{"formula": "clean Cu(111) surface", "case": "reaction CoCp(CO)2 → Co(C5H5)(CO)* + CO* (CoCp(CO)2 = dicarbonyl(cyclopentadienyl)cobalt) at a full inhibitor layer of butanethiol (bound by BuSH → C4H9S* + ½ H2; 6.1 per nm²), slab cell with a surface area of 1.48 nm²", "xc": "optB88-vdW//r²SCAN+rVV10", "remark": "not checked against measurements; the inhibitors move aside, over an unknown barrier; the top may be a constrained point on the way into the layer", "apparent activation energy relative to the separated reactants [eV]": 5.12, "change in transition-state energy due to the inhibitor (inhibited − uninhibited, most favorable site on each) [eV]": 5.76}
{"formula": "amorphous Si3N4 with 4.3 NH2 and 4.3 NH per nm², carrying the product of N-H* + Ru(dmpd)2 → N-Ru(dmpd)* + Hdmpd", "case": "reaction Ru(dmpd)* + H2 → RuH* + Hdmpd, slab cell with a surface area of 1.16 nm²", "xc": "r²SCAN+rVV10", "remark": "not checked against measurements; a spin crossing wasn't calculated; its edge-sharing tetrahedra may be unusually reactive; one patch of a glass that a learned potential made; the precursor's own reaction is doubtful; the saddle covers only part of the step; the slab has a lower form", "transition-state energy relative to the adsorbed state [eV]": 0.65, "apparent activation energy relative to the separated reactants [eV]": 0.47}